zincblende GaSb, O-for-Sb substitution (O(Sb)), charge -1, O relaxed off the site by DFT-r2SCAN => d(O–Ga) for the 2 closest Ga neighboring O or its starting site 1.97 Å, O–Ga stretching force constant for the 2 nearest Ga atoms among the neighbors of O and of its initial site 5.6 eV/Å², interatomic distance from O to its 3rd nearest Ga among the neighbours of O and of its original site 2.00 Å, O–Ga stretching force constant for the 3rd nearest Ga among the neighbors of O and of its initial site 4.3 eV/Å², O–Ga distance (4th nearest Ga among the neighbors of O and of its original site) 3.38 Å, O–Ga stretching force constant for the 4th nearest Ga among the neighbors of O and of its initial site 0.3 eV/Å²